Calculations on Pd2GeSi [P4mm, no. 99] with PBEsol yield a lowest ω_opt(Γ) (< 0 if imaginary) of 111.5 1/cm.

Calculations on a two-dimensional crystal of HfSeTe (in-plane ε_xx = ε_yy = +3%) with PBE yield a lowest ω_opt(Γ) (< 0 if imaginary) of 76.71 1/cm.

With PBE+D3(BJ), we obtain for GaAlAs2 [P3m1, no. 156] a lowest ω_opt(Γ) (< 0 if imaginary) of 61.39 1/cm.

With PET-OMat-S (machine-learned potential), we obtain for CdCaO2 [P-4m2, no. 115] a lowest ω_opt(Γ) (< 0 if imaginary) of 121.1 1/cm.